Simulation summary

the splitting of surface-bound CH3C(CH3)NC into surface-bound CH3C(CH2)NC and H on the Ni/Si-terminated (111) face of NiSi already carrying 13.0 adsorbed silicon atoms per square nanometer (A = 1.16 nm²) was studied in harmonic transition-state theory on optB88-vdW//rev-vdW-DF2 (remark: the same calculation in rev-vdW-DF2 missed its lab check on clean surfaces' barriers; the surface itself rearranges), where its log10(k_rev/s⁻¹) at 300 °C, per site at unit coverages equals 4.6.

the reaction Ir(acac)(CO)2* → Ir(CH3C(O)CC(CH3)O)(CO)2* + H* on Ir(211) (acac: acetylacetonate) was studied in harmonic transition-state theory on r2SCAN+rVV10//rev-vdW-DF2 (remark: the same calculation in rev-vdW-DF2 missed its lab check on barriers), where its log10 of the forward rate constant in s⁻¹ at 200 °C equals 3.5, its log10 of the forward rate constant in s⁻¹ at 300 °C equals 5.3, its log10 of the forward rate constant in s⁻¹ at 400 °C equals 6.6, its log10(k_rev/s⁻¹) at 300 °C, per site at unit coverages equals 0.2 and its log10 of the probability of reaction per surface impingement from the gas at 300 °C equals 0.0.

anatase TiO2 with 1 Zr for Ti in 8 formula units ((001) film at +2% biaxial strain, space group P2, the ideal anatase cell's axes a ≤ b) was studied in LDA (remark: the same calculation in r2SCAN+rVV10 missed its lab check; the cell is polar, so this may be a frozen ferroelectric's response; r2SCAN+rVV10 missed a lab check of how strain shifts anatase's soft mode), where its frequency of the soft mode polarized along a equals 111 cm^-1, its soft-mode frequency along the b axis equals 111 cm^-1, its soft phonon frequency for polarization along c equals 111 cm^-1, its soft-mode dielectric strength normalised to the sum over all polar phonons (E ∥ a) equals 0.13, its soft-mode dielectric strength normalised to the sum over all polar phonons (E ∥ b) equals 0.13 and its fraction of the c-axis ionic permittivity due to the soft mode equals 0.11.

Interstitial O in alpha-Al2O3 (space group R-3c) (net spin 1 μB at charge -1 and 0 μB at charge -2) was studied in HSE06 (remark: one charge is never the lowest (negative U); such barriers missed their lab check, and real ones can be far lower), where its ΔEb for electron capture, q = -1 (classical, from potential energy curves along the configuration coordinate) equals 0.18 eV, its Marcus electron-capture barrier, q = -1 equals 0.19 eV and its ΔEb for h⁺ capture (Marcus), initial charge state -2 equals 0.09 eV.

a single W atom adsorbed on a suspended 2H-WSe2 monolayer was studied in HSE06 (remark: the same atoms are lower as another defect; not checked against measurements), where its E_f(q = 0), μ_W = μ(bcc W) equals 6.54 eV, its formation energy in charge state 0 with the chemical potentials at the W-rich limit equals 6.54 eV and its formation energy in charge state 0 with the chemical potentials at the Se-rich limit equals 8.48 eV.

MoO(OH)Cl2 adsorbed on Si-terminated tetragonal MoSi2(112) was studied in optB88-vdW//rev-vdW-DF2 (remark: the same calculation in rev-vdW-DF2 missed its lab check), where its formation energy referenced to solid Mo and gas-phase HCl, H2O and H2 equals -4.05 eV.

one Li atom on defect-free freestanding single-layer 1T-PtSe2 was studied in HSE06+rVV10 on r2SCAN+rVV10 geometries (remark: not checked against measurements), where its penetration barrier through the sheet from the landing site equals 1.81 eV.

the gas-phase dissociative electron attachment e⁻ + AlCl2(OSiMe3) → AlCl(OSiMe3)⁻ + Cl was studied in r2SCAN-D4//ωB97X-D3(BJ) (remark: not checked against measurements), where its 0 K thermochemical limit for the reaction equals 3.12 eV.